La2Y2Lu2O9 (P-3m1), Hf substituting for Y, 1 in 6 / HSE06 / energy of substitution 1.74 eV
Br1 In1 O4 Sb2 (#123), point defect I(Br), 1 in 4 / r2SCAN / energy of substitution 0.75 eV
Na (#229), point defect Bi(Na), 1 in 32 / r2SCAN / energy of substitution -1.34 eV
In7P5As2 (I-4m2), Mg substituting for In (site 2 of 4), 1 in 14 / r2SCAN+SOC (remark: doubtful: it includes the strain energy of another functional's geometry) / energy of substitution 0.25 eV